{"compound": "MgCd2ZnO4", "space_group": "Pm", "method": "PBE+D4", "electron effective mass m* [m_e]": 0.15}
{"compound": "cubic RePb2LiO6", "space_group": "#225", "method": "r2SCAN", "electron effective mass m* [m_e]": 0.75}
{"compound": "rock-salt LiCl", "space_group": "Fm-3m", "method": "r2SCAN", "electron effective mass m* [m_e]": 0.48}
{"compound": "tetragonal InSc2YN4", "space_group": "#119", "system": "-2% biaxial strain parallel to (001)", "method": "PBE", "electron effective mass m* [m_e]": 0.28}
{"compound": "tetragonal Zr2CaBaO6", "space_group": "#121", "method": "SCAN", "electron effective mass m* [m_e]": 0.99}
{"compound": "BaSrHf2O6", "space_group": "P4/mmm", "method": "mBJ", "electron effective mass m* [m_e]": 0.57}
{"compound": "orthorhombic AlB5N6", "space_group": "#38", "system": "P = 3 GPa", "method": "PBE+D3(BJ)", "electron effective mass m* [m_e]": 0.53}
{"compound": "tetragonal TiSnBa2O6", "space_group": "#123", "system": "-3% biaxial strain parallel to (001)", "method": "PBE", "remark": "doubtful", "electron effective mass m* [m_e]": 0.65}
{"compound": "orthorhombic Zn3CdO4", "space_group": "#38", "system": "+0.5% biaxial strain parallel to (001)", "method": "PBE", "remark": "doubtful: the gap is so narrow that the bands may be inverted", "electron effective mass m* [m_e]": 0.06}
{"compound": "trigonal yttrium oxyselenide", "space_group": "#164", "system": "-1% [0001] uniaxial strain", "method": "PBE", "electron effective mass m* [m_e]": 0.65}
{"compound": "monoclinic Ge8SSe7", "space_group": "#6", "method": "rev-vdW-DF2", "electron effective mass m* [m_e]": 0.23}
{"compound": "tetragonal GaScYN3", "space_group": "#107", "method": "LDA", "remark": "doubtful", "electron effective mass m* [m_e]": 0.24}